Computed values

SnBaAs₂ in #140 was studied in r²SCAN+rVV10, where its color coordinate L* equals 70, its a* equals 2, its b* (CIELAB color) equals -1 and its C*ab equals 2. CoSrF₆ in #12 was studied in r²SCAN+U, where its Curie–Weiss θ equals -5.9 K. Within r2SCAN, Sc2AgZn16 in R3m is found to have a color coordinate L* of 79, an a* of 0.00, a b* (CIELAB color) of -5 and a C*ab of 5. BaSr3Bi4O12 in P1 was studied in r2SCAN, where its Ba 5p electron count per atom (filled states) equals 5.9, its DOS-weighted average of E − E_VBM over occupied Ba 5p states equals -11.57 eV, its Bi 6s electron count per atom (filled states) equals 1.4, its DOS-weighted average of E − E_VBM over occupied Bi 6s states equals -8.95 eV, its Bi 6p electron count per atom (filled states) equals 1.2 and its DOS-weighted average of E − E_VBM over occupied Bi 6p states equals -4.53 eV. Within r²SCAN shifted to the HSE06 gap, Ga₄MnCdS₈ in #81 is found to have a long-wavelength refractive index of 2.28, an ion-clamped dielectric constant of 5.22, a real part of the complex refractive index at 589 nm of 2.38, a birefringence Δn at long wavelengths of 0.016, a birefringence value (Δn) at λ = 589 nm of 0.017 and an Abbe number (νd) of 18. Within r2SCAN, Rh₅ScCa₂Ge₂ in #127 is found to have a reflectance dip wavelength of 390 nm and a dip reflectance of 34 %. PtU₂C₂ in #139 was studied in r2SCAN, where its carbon 2p band centre (filled states only, Fermi level at zero) equals -2.99 eV. C₁₀H₇N₃O in #2 was studied in r²SCAN+rVV10 shifted to the HSE06 gap, where its refractive index at 589 nm for light polarized at 16° to b equals 1.53, its refractive index for 589 nm light polarised at an angle of 8° to the a-axis equals 1.99 and its refractive index n for 589 nm light polarised almost normal to the a–b plane equals 2.47.